Formula & Space group & Case & Theory & Remark & Result & experiment \\
\hline
(1 0 0) Cr2AsSb surface & Pmn21 & film thickness 5.5 Å & PBEsol & - & work function Φ 4.52 eV & - \\
Ga3P2Bi & I-4m2 & - & PBE & - & lattice parameter along the a axis 4.101 angstrom; cell parameter along the c axis 17.51 angstrom & - \\
PuNi3-type ThFe3 & - & substitutional Hf on the Th site (16-fold site), 11.1% Hf substitution & PBEsol & - & density of electronic states g(E) within roughly 0.4 eV on either side of the Fermi level 1.207 states/eV per atom; spin polarization near the Fermi level -36.61 %; total spin moment per cell 48.58 μ_B; max. atomic spin moment ms 2.194 μ_B & - \\
In2S2Se & C2 & - & PET-OMat-S (machine-learned potential) & - & lowest zone-centre optic mode frequency (negative when imaginary) 47.73 cm-1 & - \\
HfTiO4 & Pc & - & PBEsol & - & average nearest-neighbor distance 1.914 angstrom; β (conventional cell) 96.79 deg & - \\
CsK5Cl6 & C2/m & substitutional Te on the Cl site (next to 6 K), 8.33% Te substitution & PBE & - & lattice parameter along the a axis 15.50 angstrom; unit-cell edge length b 4.601 angstrom; cell parameter along the c axis 13.14 angstrom; average distance from the impurity site to the 6 nearest atoms 3.461 angstrom; per-atom volume change ΔV/V0 3.617 % & - \\
Cu2InGaO4 & P-3m1 & neutral Li interstitial defect, 32 atoms per supercell, pure elements as reference & r2SCAN & doubtful: it includes the strain energy of another functional's geometry & E_form -0.08 eV & - \\
wurtzite GaP & P63mc & (10-10) surface, 13.3 Å film & PET-OMat-S (machine-learned potential) & - & E_surf 0.65 J/m^2 & GaP (F-43m): surface energy = 0.94 J/m² ((110) face, fracture energy, fracture experiments) \\
bcc Fe & Im-3m & - & PBEsol & - & density of electronic states g(E) within roughly 0.2 eV on either side of the Fermi level 0.946 states/eV per atom; mean Fermi speed 4.142 10⁵ m/s; spin polarization near the Fermi level 45.08 %; max. atomic spin moment ms 2.111 μ_B & ordered moment = 2.2 μB (for Fe, polarized neutron diffraction) \\
HfZr3O8 & Pmm2 & neutral O vacancy defect (site 1 of 6), 24 atoms per supercell, pure elements as reference & PBE & - & E_form 5.78 eV & - \\
Li6La2C2SeS & Cm & - & PET-MAD-S 1.6+D3(BJ) (machine-learned potential) & - & mean atomic volume 14.9 Å³/atom & - \\
PtS2 & - & neutral S on the Pt site in a sheet, +2% in-plane biaxial strain, 36-atom supercell, S-rich conditions & r2SCAN & doubtful: it includes the strain energy of another functional's geometry & E_form 1.85 eV & - \\